First-principles data

P4_2/mnm MgTa2O6(100) with a Fd-3m TiW(100) [bcc (100)] overlayer | r2SCAN+rVV10 (remark: this method failed a lab check: work of separation) | work of separation: 2.09 J/m²
hexagonal Zr-Cu-Sn compound ZrCuSn (P6_3mc) | r2SCAN+rVV10 | volume: 18.6 Å³ per atom
Cmce KO(110) with a Cmcm TaB(010) overlayer | r2SCAN+rVV10 | shortest distance across: 1.81 Å | interface dipole: 3.07 eV
P4/nmm Bi2OS2(001) with a P4/nmm LaOCl(001) overlayer | r2SCAN+rVV10 | work of separation: 0.435 J/m² | shortest distance across: 3.19 Å | interface dipole: 0.131 eV
P4/mmm TiAl(110) on top of P-6m2 InSe(0001) | r2SCAN+rVV10 with HSE06 band edges (remark: this method failed a lab check: a barrier's change between two metals on one substrate) | electron barrier: 0.434 eV | hole barrier: 0.668 eV
amorphous ZrO2/Au interface | r2SCAN (remark: a learned potential made the glass) | work function of the parted electrode: 5.14 eV | unrelaxed work of separation: 0.396 J/m²
NaCl-type gadolinium(III) nitride | r2SCAN+rVV10 | bulk modulus: 163 GPa
Ibam Ba2ZnSb2(010) with a Fm-3m PbTe(100) overlayer | r2SCAN+rVV10 | work of separation: 0.606 J/m² | shortest distance across: 3.20 Å | interface dipole: 1.36 eV
R-3m CuAlO2(01-12) with a Fm-3m NaCl(110) overlayer | r2SCAN+rVV10 | work of separation: 0.376 J/m² | shortest distance across: 2.64 Å | interface dipole: -0.619 eV
Cmc2_1 Ca3Ti2O7(100) with an I4_1/amd TiO2(112) overlayer, fit 2 | r2SCAN+rVV10 | work of separation: 1.50 J/m² | shortest distance across: 1.76 Å | interface dipole: 4.13 eV
Pmc2_1 AlInN2(010) [wurtzite (10-10)] with a Fm-3m KBr(100) overlayer | r2SCAN+rVV10 | work of separation: 0.458 J/m² | shortest distance across: 2.93 Å | interface dipole: -1.13 eV
junction between SrTiO3 and NaSbO3, (001) orientation, at the in-plane lattice constant of CaTiO3 | a dielectric-dependent hybrid+SOC (remark: this method failed a lab check: barrier for electrons) | electron barrier from the first layer into the second: -0.921 eV
1L-ZrS2 contacted by Pd(111) | r2SCAN+rVV10 with HSE06 band edges (remark: this method failed a lab check: a barrier's change between two contacts, against spectra) | electron barrier: 0.598 eV | hole barrier: 1.39 eV
Fd-3m SrPd2(110) on Pnma CaTiO3(001) | r2SCAN+rVV10 (remark: this method failed a lab check: work of separation) | work of separation: 1.31 J/m²
P4/nmm BiOI(001) on top of R-3m NaYS2(10-14) | r2SCAN+rVV10 with HSE06 band edges | valence offset (film less substrate): -1.39 eV | conduction offset (film less substrate): -2.56 eV
WSeS/phosphorene vdW heterojunction | r2SCAN+rVV10 | binding energy: 18.6 meV/Å² | spacing: 3.40 Å | interface dipole: -0.0269 eV
I4_1/amd MoB(001) on top of P4_2/mnm ZnF2(100) | r2SCAN+rVV10 with HSE06 band edges (remark: this method failed a lab check: a barrier's change between two metals on one substrate) | electron barrier: 1.60 eV | hole barrier: 4.55 eV
P6_3mc MoN(10-11) with a R-3m PdCoO2(01-15) overlayer, fit 3 | r2SCAN+rVV10 | work of separation: 3.64 J/m² | shortest distance across: 1.98 Å | contact potential: 1.95 eV
orthorhombic titanium phosphide (Ti3P) (Pnma), (111) slab | PBEsol | surface energy: 2.38 J/m²
C2/m Ga2O3(100) with a R-3m KTbS2(10-14) overlayer | r2SCAN+rVV10 | work of separation: 0.466 J/m² | shortest distance across: 2.48 Å | interface dipole: -0.454 eV
P-3m1 MgI2(0001) on top of Fm-3m Li2S(111) | r2SCAN+rVV10 with HSE06 band edges | valence offset (film less substrate): -1.59 eV | conduction offset (film less substrate): -1.78 eV
Cmcm YGe3(010) on top of Fm-3m NaCl(100) | r2SCAN+rVV10 with HSE06 band edges (remark: this method failed a lab check: a barrier's change between two metals on one substrate) | electron barrier: 0.300 eV | hole barrier: 6.39 eV
tetragonal lanthanum zirconium copper oxide (La2Zr2Cu2O) (I4/mmm) | BEEF-vdW | density: 6.75 g/cm³ | energy above competing phases: 58 meV/atom | states at Fermi level: 0.56 per eV per atom
P2/c Lu2WO6(101) with a Fm-3m LiCl(100) overlayer | r2SCAN+rVV10 | work of separation: 0.831 J/m² | shortest distance across: 1.86 Å | interface dipole: -0.650 eV
orthorhombic vanadium boride (V3B) (Cmcm) | r2SCAN | energy of formation: -0.45 eV per atom
PbHfO4 (I41/a) | r2SCAN | shear modulus: 49 GPa | Young's modulus: 135 GPa
β-Al0.25In0.5Ga1.25O3/β-AlIn0.5Ga0.5O3 on β-Al0.5In0.5GaO3(−201) | a dielectric-dependent hybrid+SOC | electron barrier from the first layer into the second: 0.309 eV | theoretical first layer's gap: 4.60 eV | theoretical second layer's gap: 5.11 eV
I-42d CuBS2(101) with a C2/c BiVO4(010) overlayer | r2SCAN+rVV10 | work of separation: 0.762 J/m² | shortest distance across: 1.96 Å | interface dipole: 0.113 eV
P2_13 RhSi(100) on top of Fm-3m NaBr(100) | r2SCAN+rVV10 with HSE06 band edges (remark: this method failed a lab check: a barrier's change between two metals on one substrate) | electron barrier: 2.13 eV | hole barrier: 3.21 eV
I41/a BaWO4(101) on P42/mnm SnO2(101) | r2SCAN+rVV10 with HSE06 band edges | valence offset (film less substrate): -0.329 eV | conduction offset (film less substrate): 3.03 eV
MAX-phase AlTi2N | r2SCAN | work of adhesion to Mg(0001) by r2SCAN: 2.92 J/m²
Ia-3 Dy2O3(110) with a F-43m GaSb(110) overlayer | r2SCAN+rVV10 | work of separation: 0.578 J/m² | shortest distance across: 1.88 Å | interface dipole: 1.35 eV